Simulation summary

Compound; Symmetry; Case; expt.; Functional; Remark; Result
Ba2In2Bi2P; C2/m; (010)-oriented surface, 6.5 Å film; -; GGA-PBEsol; -; work function 3.73 eV
In2GaTe3; I4/mmm; (100) surface, 6.4 Å film; -; r2SCAN meta-GGA; -; surface energy 0.33 J/m²
Cu3V2O8; P-1; Hf_V, 1 in 4; -; r2SCAN meta-GGA; -; largest spin moment on one atom 0.685 μB
MgHfZn; P4/nmm; -; -; BEEF-vdW; -; bulk modulus 66 GPa
CuGaO2; Cmcm; -; CuGaO2 (R-3m): density 6.034 g/cm³ (X-ray); r2SCAN meta-GGA; -; "lattice constant a 2.973 Å; lattice constant b 5.150 Å; lattice constant c 11.46 Å; density 6.255 g/cm³; mean distance to the nearest neighbour 1.890 Å; mean distance from Ga to its 6 nearest neighbours 1.992 Å"
kesterite-type Cu2ZnSnSe4; -; Cl_Se, 1 in 20; undoped Cu2ZnSnSe4 (tetragonal, I-4): band gap 1.0 eV; HSE06 hybrid DFT; -; "computed widest gap near the Fermi level 0.593 eV; computed gap between filled and empty levels 0.000 eV"
LaAg4Al2; I4/mmm; (100) surface, 3.5 Å film; -; r2SCAN meta-GGA; -; computed band gap 0.00 eV
Cs2HfBrI5; I4mm; neutral Hf_i, 36-atom cell; -; DD-r²SCANH; -; "net spin moment of the cell 2 μB; largest spin moment on one atom 0.518 μB"
LaHfNbN3; P21/m; (100)-oriented surface, 11.1 Å film; -; GGA-PBEsol; -; density of states within about 0.2 eV of the Fermi level 0.400 states/eV per atom
SrReO3; C2/m; (110)-oriented surface, 15.6 Å film; -; LAK; -; computed smallest direct gap 1.171 eV
Hf3Ti2S4Se6; -; sheet; -; HISS; doubtful; electron affinity 5.12 eV
HgTeSe2; -; S_Se in a sheet, 1 in 24; -; r2SCAN meta-GGA; -; ionization potential 5.67 eV
beta-Mn3Al9Si; -; Mg_Mn, 1 in 6; -; r2SCAN meta-GGA; doubtful: the moment doesn't fit the electron count, so bands are partly filled on this k-mesh; "net spin moment of the cell 8.407 μB; largest spin moment on one atom 2.182 μB"
YIrO4; P21/c; S_O (site 1 of 4), 1 in 32; -; r2SCAN meta-GGA; -; density of states within about 0.4 eV of the Fermi level 0.582 states/eV per atom
In4Ga3BP8; P2; neutral O_i, 32-atom cell; -; AM05; -; "computed widest gap near the Fermi level 0.933 eV; computed gap between filled and empty levels 0.933 eV"
TaNb10; C2/m; (100)-oriented surface, 16.2 Å film; -; GGA-PBEsol; -; computed band gap 0.00 eV
Ba6Ga5N; R-3c; Sn_Ga (4-fold site), 1 in 10; -; HSE06 hybrid DFT; -; substitution energy -0.35 eV
Ba2HfZrSn4O14; C2; -; -; MACE-MPA-0 (machine-learned potential); -; volume 16.7 Å³ per atom
MgAg2TiS4; I-4; -; -; AM05; -; energy of formation -0.77 eV per atom
Ca2CuF8; C2/m; -; -; HSE12; -; net moment 0.09 μB per atom
FrRbMnF6; F-43m; (110)-oriented surface, 12.5 Å film; -; r2SCAN meta-GGA; -; net moment 0.33 μB per atom
MnCu4In; P63mc; -; -; r2SCAN meta-GGA; -; "lattice constant a 4.913 Å; lattice constant c 7.883 Å"
Nb2V2CN3; P3m1; -; -; PBEsol+DMFT; -; "largest lasting moment of a d shell in the paramagnet 0.144 μB; largest instantaneous moment of a d shell 1.733 μB; mass enhancement of the quasiparticles 1.192"
Cs2RbNbOF5; I4mm; (100)-oriented surface, 13.3 Å film; -; HSE06 hybrid DFT; doubtful: it includes the strain energy of another functional's geometry; surface energy 0.23 J/m²
ThTl2F6; P-62m; neutral Tl_i, 27-atom cell; -; BEEF-vdW; -; computed gap between filled and empty levels 0.000 eV
BaPt2Zn4; -; (100) slab, about 8 Å thick (on the ordered crystal's own axes), with Mg for the outermost Zn; -; GAM; -; work function 3.33 eV
Cs2PoI6; Fm-3m; (111)-oriented surface, 6.8 Å film; -; HSE06 hybrid DFT; -; computed smallest direct gap 2.875 eV
SrMg2SnSi; I4mm; -; -; HSE06 hybrid DFT; -; computed band gap 0.00 eV
Zr4CuAu3AlGa3; R3m; -; -; r²SCAN+SOC; -; volume 19.8 Å³ per atom
NiCuAl2; Cm; neutral Va_Al (next to 9 Al and 3 Ni), 36-atom cell; -; HSE06 hybrid DFT; -; density of states within about 0.4 eV of the Fermi level 0.366 states/eV per atom
RhAsS; Pca21; Ru substituting for Rh, 1 in 8; -; r2SCAN meta-GGA; -; substitution energy 1.21 eV
Zr4TiC5; I4/mmm; (001) surface, 11.5 Å film; -; r²SCAN+SOC; -; surface energy 1.70 J/m²